Relaxed structures from a DFT study of interstitial O near the interface of SiO2 on the polar faces of Al0.25Ga0.75N

They can include metastable forms and reference structures, such as a clean host or a free molecule. Learned potentials proposed many of the starting structures, and made any amorphous part.

A periodic cell (Al20Ga59H6N75O74Si33, charge -2), relaxed in HSE06:
267
Lattice="11.4786 0 0 -0.4415 11.4701 0 0.8757 -0.6175 24.9292" pbc="T T T"
N 8.524 7.204 0.507
N 2.314 8.842 0.469
N 4.636 11.057 0.613
N 9.445 4.165 0.705
N 0.189 6.432 0.717
N 5.421 7.928 0.673
N 1.883 0.399 0.887
N 7.25 1.898 0.875
N 4.157 2.684 0.947
N 1.048 3.365 0.875
N 10.772 9.572 0.872
N 7.791 10.323 0.866
N 10.375 1.139 0.959
Ga 10.321 7.712 1.245
Ga 4.111 9.275 1.25
Ga 3.759 0.852 1.337
Al 4.98 6.078 1.267
Ga 7.205 8.496 1.338
Al 1.073 10.059 1.323
Ga 6.804 0.09 1.381
Ga 9.02 2.416 1.447
Ga 11.2 4.691 1.383
Ga 8.144 5.445 1.369
Ga 1.896 7.062 1.382
Al 0.602 1.645 1.497
Ga 5.932 3.16 1.516
Ga 2.803 3.952 1.483
N 6.39 4.946 1.494
N 3.193 5.764 1.508
Al 9.492 10.856 1.468
N 10.289 7.755 3.228
N 4.113 9.249 3.247
N 1.113 10.021 3.235
N 6.797 0.085 3.326
N 3.737 0.84 3.306
N 11.222 4.693 3.324
N 7.181 8.506 3.28
N 9.458 10.803 3.337
N 0.627 1.639 3.354
N 8.998 2.417 3.386
N 2.816 3.894 3.444
N 8.216 5.499 3.353
N 5.046 6.311 3.381
N 1.867 7.13 3.386
N 5.913 3.12 3.459
Al 6.362 4.999 3.613
Al 3.264 5.78 3.594
Ga 1.966 0.347 3.898
Ga 0.149 6.503 3.929
Ga 8.546 7.263 3.942
Al 5.436 7.998 3.893
Al 2.39 8.801 3.938
Ga 10.807 9.513 3.876
Ga 7.675 10.276 3.932
Ga 4.59 11.025 3.93
Ga 10.335 1.127 3.953
Ga 7.227 1.872 3.998
Ga 4.148 2.637 3.992
Ga 1.061 3.428 3.987
Ga 9.457 4.215 3.986
N 6.366 4.966 5.744
N 3.227 5.761 5.763
N 5.44 8.068 5.811
N 10.792 9.522 5.835
N 1.956 0.354 5.851
N 10.339 1.113 5.893
N 7.225 1.835 5.938
N 4.137 2.643 5.94
N 0.999 3.444 5.921
N 9.474 4.207 5.929
N 0.177 6.456 5.906
N 8.542 7.277 5.894
N 2.425 8.775 5.864
N 7.643 10.32 5.898
N 4.618 11.023 5.907
Ga 5.02 6.224 6.346
Ga 5.929 3.223 6.443
Ga 2.807 3.994 6.41
Al 1.958 6.976 6.381
Al 6.784 0.096 6.493
Ga 3.72 0.849 6.493
Ga 0.634 1.633 6.485
Ga 9.002 2.4 6.474
Al 11.202 4.699 6.486
Ga 8.07 5.466 6.475
Ga 10.316 7.754 6.483
Ga 7.184 8.517 6.512
Al 4.167 9.268 6.464
Ga 1.07 10.048 6.465
Ga 9.446 10.786 6.457
N 1.945 6.967 8.328
N 6.776 0.111 8.397
N 0.663 1.581 8.437
N 8.996 2.386 8.4
N 5.888 3.235 8.436
N 2.825 3.923 8.381
N 11.2 4.669 8.372
N 10.292 7.779 8.433
N 4.198 9.242 8.381
N 1.074 10.103 8.438
N 9.452 10.773 8.404
N 3.686 0.881 8.459
N 8.054 5.45 8.464
N 5.085 6.25 8.459
N 7.153 8.491 8.484
Al 4.137 2.688 8.906
Ga 0.136 6.468 8.925
Ga 2.399 8.767 8.883
Al 1.966 0.374 9.042
Ga 10.326 1.11 8.973
Ga 7.217 1.921 9.008
Ga 1.061 3.398 9.028
Ga 9.424 4.175 9.011
Ga 3.314 5.688 8.974
Ga 7.669 10.287 9.002
Ga 4.579 11.042 9.021
Al 6.331 4.964 9.096
Ga 8.525 7.237 9.096
Al 5.437 7.994 9.119
Ga 10.79 9.54 9.07
N 4.101 2.724 10.759
N 2.375 8.695 10.829
N 10.312 1.12 10.884
N 9.445 4.109 10.933
N 0.173 6.49 10.863
N 7.703 10.296 10.928
N 1.993 0.385 11.002
N 7.266 1.916 10.97
N 1.009 3.31 10.986
N 3.227 5.723 10.989
N 8.548 7.242 11.048
N 4.543 11.021 11.02
N 6.326 4.935 11.085
Al 1.902 6.953 11.1
N 5.357 8.076 11.136
N 10.837 9.576 11.079
Ga 3.802 0.995 11.442
Ga 6.802 0.12 11.514
Al 9.03 2.373 11.542
Ga 5.832 3.088 11.549
Ga 11.214 4.677 11.506
Ga 1.185 10.04 11.532
Ga 9.445 10.831 11.505
Al 0.559 1.545 11.554
Ga 2.77 3.9 11.622
Ga 8.167 5.407 11.648
Al 3.957 9.324 11.63
Ga 10.348 7.732 11.727
Ga 7.228 8.54 11.67
Ga 4.984 6.216 11.77
O 5.092 2.017 13.031
H 2.835 3.799 13.149
O 2.7 9.687 13.101
O 11.716 0.964 13.177
O 9.31 2.135 13.241
H 10.545 7.841 13.249
O 6.939 -0.061 13.289
O 11.366 5.131 13.257
O 8.676 5.253 13.381
O 7.524 8.924 13.446
O 4.985 6.062 13.614
O 9.082 11.045 13.75
Si 10.295 1.083 13.941
Si 7.501 10.415 14.025
Si 10.066 5.232 14.179
Si 5.207 2.273 14.634
O 3.295 7.688 14.7
Si 3 9.26 14.677
O 6.373 3.416 14.804
O 4.36 10.064 14.935
Si 4.159 6.341 14.96
O 3.731 2.697 15.155
O 10.155 4.005 15.229
O 3.012 5.213 15.22
O 10.075 6.54 15.177
O 10.629 1.461 15.479
O 6.912 10.468 15.548
O 5.615 1.019 15.557
O 1.155 3.234 15.675
Si 2.69 3.742 15.807
O 1.839 9.518 15.781
Si 5.374 10.92 15.848
O 7.746 5.557 15.914
Si 11.069 2.949 15.997
Si 7.122 4.046 16.095
O 5.067 6.525 16.334
Si 8.934 6.64 16.294
O 8.599 8.231 16.529
O 10.88 9.61 16.64
O 8.146 2.981 16.749
Si 0.936 9.351 17.131
O 5.944 4.231 17.196
Si 9.434 9.361 17.35
O 4.913 10.569 17.348
O 2.961 3.803 17.377
O 10.635 3.044 17.569
O 8.58 10.716 17.631
Si 5.595 5.733 17.681
O 9.46 6.154 17.747
O 1.056 7.904 17.897
Si 9.085 2.943 18.078
O 1.405 10.497 18.189
O 6.922 6.257 18.503
Si 3.121 4.606 18.746
O 4.38 5.626 18.727
O 9.829 8.877 18.843
Si 5.361 -0.444 18.896
O 8.908 1.562 18.874
Si 8.431 5.755 18.934
Si 8.457 0.024 18.961
O 1.827 5.543 18.986
O 4.457 0.897 19.065
O 8.594 4.14 19.068
O 6.882 -0.031 19.171
Si 1.372 7.066 19.28
Si 1.643 -0.396 19.701
O 2.022 1.167 19.821
O 3.351 3.408 19.789
O 4.431 9.751 19.784
Si 3.503 1.821 20.017
O 2.587 7.839 20.005
O 11.154 10.839 20.123
Si 9.923 9.809 20.175
O 8.915 6.465 20.29
O 11.567 6.882 20.266
O 8.628 10.751 20.263
Si 3.252 9.13 20.723
O 2.121 10.29 20.766
Si 10.185 7.102 21.076
O 10.045 8.699 21.312
O 4.134 1.744 21.481
O 5.539 4.507 22.013
O 5.821 -0.253 22.089
O 3.635 8.707 22.237
Si 5.145 1.113 22.547
O 10.092 6.453 22.572
O 6.239 2.086 23.208
Ga 6.886 3.839 23.153
Si 4.589 5.001 23.232
O 1.693 7.196 23.229
O 6.18 8.661 23.168
O 11.509 4.318 23.326
O 10.253 1.962 23.368
O 3.035 4.608 23.364
O 7.451 6.306 23.388
O 4.717 6.627 23.442
O 1.56 0.836 23.508
O 8.71 4.045 23.456
O 8.207 -0.54 23.592
Si 2.743 8.341 23.583
O 8.787 8.369 23.571
Ga 6.02 10.387 23.566
O 10.334 10.391 23.634
O 4.127 0.561 23.737
Ga 1.416 5.45 23.736
Si 8.987 6.79 23.716
O 1.986 9.806 23.692
Si 10.211 3.496 23.829
Si 6.173 7.252 23.844
Ga 11.29 0.625 23.923
Si 8.873 9.887 24.037
Si 2.704 -0.113 24.066
O 5.628 4.524 24.45
H 8.121 1.264 24.782
H 1.966 2.714 24.784
H 11.602 9.067 24.784
H 5.128 2.154 24.868

A periodic cell (Al20Ga59H6N75O74Si33, charge -2), relaxed in HSE06:
267
Lattice="11.4786 0 0 -0.4415 11.4701 0 0.8757 -0.6175 24.9292" pbc="T T T"
N 2.323 8.784 0.48
N 4.668 11.012 0.603
N 6.296 4.871 0.736
N 5.474 7.881 0.687
N 9.412 4.102 0.755
N 3.335 5.675 0.774
N 0.179 6.404 0.78
N 1.915 0.361 0.912
N 7.25 1.866 0.898
N 1.053 3.349 0.908
N 10.807 9.522 0.948
N 7.8 10.297 0.893
N 10.4 1.064 1.016
N 4.171 2.656 0.986
Ga 8.11 5.479 1.244
Ga 4.13 9.238 1.224
Ga 3.785 0.807 1.328
Ga 1.943 6.972 1.311
Al 1.09 10.018 1.345
Ga 6.83 0.058 1.385
Ga 9.047 2.364 1.428
Ga 11.144 4.657 1.392
Al 5.081 6.133 1.402
Ga 10.359 7.686 1.45
Al 0.615 1.606 1.501
Ga 5.961 3.168 1.523
Ga 2.814 3.928 1.456
Ga 7.213 8.53 1.463
Al 9.511 10.794 1.506
N 8.551 7.28 1.629
N 4.105 9.202 3.244
N 6.791 0.093 3.34
N 3.758 0.824 3.312
N 5.042 6.193 3.317
N 2.03 6.974 3.307
N 1.146 9.972 3.263
N 0.659 1.607 3.37
N 9.006 2.356 3.397
N 5.919 3.179 3.443
N 2.836 3.963 3.399
N 11.201 4.656 3.351
N 8.037 5.32 3.394
N 10.457 7.72 3.439
N 7.061 8.573 3.438
N 9.465 10.75 3.386
Ga 8.529 7.201 3.666
Ga 1.99 0.304 3.904
Al 3.306 5.715 3.932
Al 5.408 7.973 3.936
Al 2.403 8.727 3.915
Ga 4.603 10.986 3.93
Ga 10.346 1.086 3.953
Ga 7.234 1.867 3.988
Ga 4.15 2.622 3.96
Ga 1.054 3.404 3.971
Ga 9.409 4.169 3.974
Al 6.348 4.94 3.976
Ga 0.239 6.43 3.966
Ga 10.835 9.494 3.954
Ga 7.664 10.281 3.994
N 3.252 5.728 5.848
N 8.536 7.234 5.837
N 1.966 0.32 5.86
N 10.342 1.093 5.905
N 7.206 1.824 5.939
N 4.135 2.623 5.915
N 1.021 3.413 5.913
N 9.474 4.18 5.939
N 6.32 4.947 5.88
N 0.228 6.41 5.944
N 5.402 7.997 5.85
N 2.421 8.716 5.858
N 10.804 9.518 5.903
N 4.617 10.985 5.915
N 7.643 10.314 5.955
Ga 10.3 7.714 6.429
Al 6.779 0.077 6.511
Ga 3.722 0.82 6.492
Ga 0.638 1.598 6.486
Ga 9 2.376 6.474
Ga 5.913 3.167 6.509
Ga 2.801 3.933 6.464
Al 11.208 4.662 6.486
Ga 8.104 5.469 6.481
Ga 5.023 6.223 6.532
Al 1.955 6.957 6.459
Ga 7.204 8.474 6.469
Al 4.157 9.238 6.483
Ga 1.084 10.017 6.488
Ga 9.45 10.771 6.489
N 6.767 0.1 8.414
N 0.664 1.56 8.442
N 8.987 2.362 8.404
N 2.824 3.901 8.409
N 11.204 4.64 8.374
N 1.955 6.948 8.371
N 10.289 7.755 8.414
N 4.193 9.226 8.401
N 9.451 10.759 8.435
N 3.684 0.872 8.457
N 5.877 3.21 8.474
N 8.046 5.431 8.479
N 5.072 6.233 8.533
N 7.145 8.468 8.476
N 1.091 10.084 8.46
Al 4.128 2.661 8.946
Ga 0.124 6.449 8.922
Ga 2.401 8.752 8.928
Ga 10.325 1.095 8.985
Ga 7.22 1.897 9.034
Ga 1.05 3.37 9.046
Ga 9.421 4.152 9.004
Ga 3.295 5.66 9.038
Ga 7.662 10.262 8.998
Ga 4.572 11.036 9.037
Al 1.97 0.361 9.064
Al 6.336 4.941 9.131
Ga 8.525 7.227 9.091
Ga 10.794 9.514 9.062
Al 5.443 7.996 9.152
N 4.086 2.717 10.783
N 10.309 1.116 10.897
N 9.438 4.093 10.922
N 0.161 6.477 10.855
N 2.372 8.677 10.868
N 7.698 10.282 10.932
N 1.996 0.387 11.021
N 7.257 1.908 10.993
N 0.999 3.295 10.998
N 3.207 5.708 11.022
N 4.542 11.021 11.026
N 6.311 4.925 11.107
Al 1.883 6.941 11.136
N 8.544 7.236 11.052
N 10.843 9.571 11.074
N 5.355 8.074 11.158
Ga 6.802 0.104 11.525
Ga 3.807 0.992 11.515
Ga 11.202 4.665 11.494
Ga 9.446 10.819 11.483
Al 0.553 1.532 11.579
Al 9.025 2.368 11.556
Ga 5.818 3.072 11.559
Ga 2.752 3.882 11.65
Ga 8.162 5.396 11.63
Al 3.957 9.334 11.636
Ga 1.187 10.045 11.563
Ga 10.349 7.73 11.719
Ga 7.231 8.534 11.693
Ga 4.966 6.213 11.785
O 5.013 1.943 13.022
O 2.668 9.803 13.082
O 11.702 0.959 13.204
H 2.807 3.778 13.175
O 11.364 5.135 13.238
H 10.577 7.858 13.233
O 6.941 -0.059 13.3
O 9.303 2.135 13.252
O 8.664 5.183 13.352
O 7.521 8.926 13.469
O 4.892 6.077 13.622
O 9.07 11.047 13.803
Si 10.278 1.083 13.967
Si 10.056 5.24 14.145
Si 7.495 10.42 14.053
Si 5.15 2.258 14.618
O 3.114 7.707 14.575
Si 2.97 9.308 14.634
O 6.324 3.408 14.694
Si 4.011 6.392 14.924
O 4.404 9.982 14.874
O 3.691 2.722 15.146
O 10.016 6.605 15.057
O 10.157 4.062 15.236
O 2.916 5.229 15.24
O 5.547 0.999 15.539
O 10.586 1.493 15.501
O 6.882 10.481 15.569
O 1.116 3.226 15.716
O 7.626 5.703 15.742
Si 2.646 3.745 15.828
O 1.89 9.67 15.776
Si 5.33 10.899 15.831
Si 7.036 4.175 15.945
Si 11.021 2.98 16.021
Si 8.863 6.735 16.155
O 4.884 6.68 16.295
O 8.638 8.336 16.472
O 10.934 9.692 16.576
O 8.071 3.168 16.663
O 5.81 4.356 16.992
Si 0.978 9.442 17.109
Si 9.484 9.471 17.284
O 4.794 10.554 17.31
O 2.939 3.774 17.395
O 8.637 10.835 17.542
O 10.535 3.101 17.575
Si 5.467 5.827 17.568
O 9.366 6.147 17.57
O 1.156 7.95 17.759
Si 8.961 3.071 18.021
O 1.402 10.543 18.236
O 6.81 6.359 18.323
O 4.335 5.644 18.691
O 8.687 1.679 18.761
Si 3.096 4.6 18.752
Si 8.308 5.864 18.763
O 9.902 9.051 18.791
Si 8.432 0.102 18.859
O 1.793 5.546 18.948
Si 4.893 10.985 18.869
O 8.469 4.266 19.017
O 6.882 -0.165 19.068
O 4.51 0.898 19.088
Si 1.376 7.101 19.154
Si 1.691 -0.361 19.767
O 3.414 3.43 19.81
O 4.409 9.722 19.775
O 2.136 1.178 19.947
O 8.747 6.783 19.982
O 11.474 7.039 19.989
O 2.57 7.825 19.952
Si 3.618 1.846 20.083
Si 9.933 9.969 20.145
O 8.665 10.938 20.18
O 11.194 10.954 20.194
Si 3.243 9.08 20.722
Si 10.082 7.258 20.764
O 2.124 10.247 20.806
O 9.949 8.808 21.245
O 4.372 1.823 21.496
O 5.792 -0.34 22.124
O 9.992 6.38 22.089
O 3.61 8.582 22.221
Si 5.232 1.069 22.63
O 8.678 3.679 23.061
O 11.537 4.161 23.216
O 7.385 6.198 23.227
O 6.217 8.564 23.155
O 5.338 4.117 23.277
O 1.564 7.238 23.284
O 6.392 1.835 23.433
O 2.763 4.687 23.427
Si 9.008 6.484 23.361
Ga 6.102 10.304 23.542
O 7.878 10.658 23.482
O 1.541 0.79 23.558
O 10.262 1.916 23.563
O 4.712 6.563 23.578
Si 2.705 8.304 23.584
O 4.107 0.589 23.746
Ga 7.022 3.626 23.716
Ga 1.147 5.494 23.747
O 2.04 9.795 23.701
O 10.41 10.244 23.717
Si 10.147 3.55 23.812
Si 6.207 7.164 23.837
O 8.996 8.045 23.828
Si 4.223 5.035 23.905
Ga 11.267 0.536 23.962
Si 2.714 -0.128 24.087
Si 8.962 9.653 24.062
O 9.69 5.475 24.367
H 8.119 1.258 24.804
H 1.932 2.72 24.813
H 5.153 2.076 24.901
H 11.603 8.955 24.858

A periodic cell (Al20Ga59H6N75O74Si33, charge +2), relaxed in HSE06:
267
Lattice="11.4786 0 0 -0.4415 11.4701 0 0.8757 -0.6175 24.9292" pbc="T T T"
N 8.514 7.187 0.491
N 2.341 8.859 0.453
N 3.357 5.812 0.598
N 9.438 4.17 0.664
N 6.28 4.904 0.694
N 0.199 6.459 0.681
N 7.251 1.913 0.829
N 1.084 3.433 0.825
N 5.488 8.09 0.825
N 10.773 9.578 0.846
N 7.808 10.393 0.808
N 1.941 0.45 0.871
N 10.437 1.164 0.909
N 4.154 2.729 0.897
N 4.6 11.112 1.089
Ga 8.062 5.414 1.24
Ga 1.952 7.05 1.24
Ga 10.333 7.719 1.225
Ga 2.839 4.059 1.347
Ga 11.187 4.719 1.323
Al 5.071 6.218 1.269
Ga 7.314 8.567 1.345
Ga 4.049 9.299 1.337
Al 1.072 10.093 1.271
Ga 6.856 0.122 1.371
Ga 3.708 0.955 1.421
Al 0.644 1.697 1.448
Ga 9.055 2.41 1.371
Al 9.53 10.896 1.418
Ga 5.933 3.197 1.468
N 8.067 5.475 3.225
N 5.048 6.274 3.203
N 1.998 7.047 3.23
N 10.305 7.742 3.202
N 1.123 10.018 3.197
N 6.799 0.119 3.34
N 0.657 1.679 3.311
N 8.996 2.429 3.319
N 2.846 4.055 3.3
N 11.197 4.716 3.267
N 7.213 8.525 3.281
N 4.111 9.26 3.325
N 9.468 10.828 3.293
N 3.734 0.915 3.374
N 5.932 3.242 3.38
Ga 1.941 0.352 3.902
Ga 10.35 1.158 3.917
Ga 1.071 3.478 3.922
Ga 9.421 4.233 3.909
Al 6.346 5.02 3.888
Al 3.301 5.801 3.875
Ga 0.194 6.503 3.864
Ga 8.553 7.239 3.899
Al 5.465 8.017 3.875
Al 2.378 8.781 3.914
Ga 10.801 9.524 3.853
Ga 7.708 10.298 3.94
Ga 7.239 1.93 3.964
Ga 4.146 2.738 3.954
Ga 4.589 11.056 3.962
N 1.952 0.364 5.838
N 6.341 5 5.79
N 3.258 5.787 5.785
N 0.206 6.474 5.838
N 8.547 7.267 5.848
N 5.441 8.048 5.781
N 2.409 8.761 5.828
N 10.789 9.536 5.804
N 10.339 1.137 5.853
N 7.208 1.867 5.897
N 4.131 2.685 5.887
N 1.021 3.473 5.856
N 9.46 4.234 5.856
N 7.644 10.338 5.887
N 4.616 11.039 5.909
Al 11.202 4.719 6.44
Al 1.945 6.999 6.421
Al 6.783 0.114 6.497
Ga 3.713 0.872 6.489
Ga 0.632 1.657 6.47
Ga 9.005 2.422 6.452
Ga 5.917 3.222 6.485
Ga 2.795 3.998 6.45
Ga 8.096 5.483 6.506
Ga 5.031 6.269 6.497
Ga 10.326 7.764 6.459
Ga 7.198 8.524 6.502
Al 4.159 9.273 6.455
Ga 1.064 10.052 6.468
Ga 9.459 10.807 6.453
N 11.195 4.68 8.327
N 1.941 6.972 8.323
N 6.773 0.124 8.388
N 3.682 0.903 8.436
N 0.66 1.595 8.413
N 8.986 2.396 8.37
N 5.877 3.243 8.437
N 2.82 3.938 8.383
N 10.291 7.784 8.409
N 4.192 9.246 8.365
N 1.074 10.11 8.426
N 9.451 10.779 8.389
N 8.044 5.457 8.459
N 5.073 6.261 8.487
N 7.148 8.496 8.466
Al 4.125 2.693 8.934
Ga 0.131 6.472 8.936
Ga 2.394 8.776 8.912
Ga 10.32 1.115 8.973
Ga 7.218 1.923 9.028
Ga 1.042 3.406 9.03
Ga 9.426 4.179 9.009
Ga 3.291 5.701 9.027
Ga 7.669 10.297 9.011
Ga 4.569 11.055 9.032
Al 1.967 0.385 9.057
Al 6.329 4.969 9.136
Ga 8.526 7.248 9.101
Ga 10.791 9.548 9.085
Al 5.431 8.019 9.154
N 4.088 2.742 10.77
N 2.364 8.698 10.84
N 10.301 1.121 10.873
N 9.436 4.111 10.917
N 0.16 6.492 10.867
N 7.697 10.297 10.927
N 1.999 0.396 11.007
N 7.254 1.921 10.976
N 0.992 3.314 10.981
N 3.207 5.731 11.009
N 8.536 7.246 11.05
N 4.53 11.028 11.018
N 6.312 4.941 11.098
N 5.346 8.079 11.148
N 10.834 9.584 11.094
Al 1.883 6.967 11.166
Ga 6.792 0.117 11.528
Ga 3.81 1.015 11.515
Ga 11.195 4.674 11.523
Al 0.549 1.537 11.561
Al 9.024 2.375 11.551
Ga 5.82 3.089 11.572
Ga 2.751 3.905 11.625
Ga 1.191 10.056 11.596
Ga 9.433 10.838 11.555
Ga 8.156 5.401 11.663
Ga 10.333 7.738 11.718
Ga 7.215 8.548 11.693
Al 3.943 9.335 11.652
Ga 4.969 6.22 11.819
O 5.028 1.966 13.011
O 2.627 9.688 13.113
O 11.694 0.916 13.163
O 9.318 2.129 13.239
H 2.79 3.793 13.161
O 6.918 -0.066 13.299
O 11.343 5.109 13.269
H 10.518 7.832 13.259
O 8.659 5.185 13.379
O 7.502 8.918 13.462
O 4.926 6.027 13.645
O 9.055 11.031 13.733
Si 10.283 1.063 13.949
Si 7.467 10.407 14.052
Si 10.042 5.18 14.2
Si 5.143 2.235 14.629
O 3.209 7.644 14.681
Si 2.959 9.226 14.689
O 6.33 3.356 14.784
O 4.367 9.976 14.867
Si 4.092 6.31 14.997
O 3.667 2.672 15.122
O 10.027 6.507 15.167
O 10.133 3.969 15.264
O 2.961 5.172 15.281
O 5.532 0.969 15.531
O 10.609 1.418 15.486
O 6.866 10.464 15.575
O 1.117 3.197 15.746
O 1.859 9.531 15.839
Si 5.3 10.877 15.825
Si 2.655 3.692 15.862
O 7.708 5.496 15.904
Si 11.032 2.9 16.04
Si 7.073 3.988 16.087
Si 8.888 6.58 16.294
O 4.999 6.505 16.371
O 8.564 8.178 16.536
O 10.879 9.52 16.647
O 8.082 2.912 16.761
O 5.889 4.189 17.173
Si 0.936 9.342 17.171
Si 9.434 9.282 17.339
O 4.719 10.557 17.298
O 2.977 3.69 17.426
O 10.563 2.945 17.605
O 8.622 10.665 17.65
Si 5.547 5.681 17.695
O 9.419 6.093 17.746
O 1.106 7.911 17.955
Si 9.011 2.869 18.096
O 1.296 10.528 18.24
O 6.885 6.192 18.518
Si 3.097 4.517 18.788
O 4.364 5.532 18.776
Si 4.783 10.996 18.847
Si 8.365 -0.054 18.898
O 8.798 1.48 18.917
Si 8.394 5.686 18.934
O 9.79 8.821 18.857
O 6.805 -0.227 19.041
O 1.796 5.467 18.966
O 4.429 0.904 19.125
O 8.538 4.072 19.085
Si 1.388 6.993 19.288
Si 1.53 -0.434 19.773
O 4.272 9.745 19.761
O 3.301 3.356 19.887
O 2.046 1.065 20.061
O 2.622 7.677 20.083
O 10.982 10.887 20.137
Si 3.517 1.783 20.161
Si 9.854 9.745 20.175
O 8.903 6.396 20.294
O 11.567 6.856 20.268
O 8.394 10.565 20.313
Si 3.153 9.057 20.715
O 1.892 10.072 20.792
Si 10.178 7.046 21.048
O 9.984 8.649 21.319
O 6.036 -0.125 21.613
O 4.27 1.756 21.593
Ga 6.898 10.167 21.808
O 6.476 8.399 21.871
O 3.639 8.778 22.258
Si 5.377 1.016 22.518
O 10.141 6.426 22.57
Si 6.242 7.367 23.057
O 5.419 4.168 23.186
O 4.803 6.624 23.189
O 1.615 7.32 23.25
O 6.489 1.875 23.328
O 11.542 4.274 23.277
O 2.832 4.759 23.26
O 7.455 6.271 23.282
O 7.75 10.702 23.309
O 10.304 1.907 23.372
O 8.828 4.066 23.356
O 1.717 0.896 23.506
O 8.817 8.316 23.585
Si 2.716 8.415 23.565
O 10.372 10.392 23.626
O 4.378 0.28 23.659
Ga 7.068 3.666 23.668
Si 4.299 5.145 23.702
Ga 1.257 5.57 23.651
Si 8.994 6.729 23.675
Si 10.269 3.457 23.775
O 1.952 9.848 23.759
Ga 11.426 0.609 23.86
Si 2.85 -0.093 24.031
Si 8.911 9.85 23.975
O 6.252 8.232 24.487
H 8.047 1.26 24.736
H 1.969 2.78 24.73
H 5.144 2.073 24.811
H 11.607 9.057 24.756
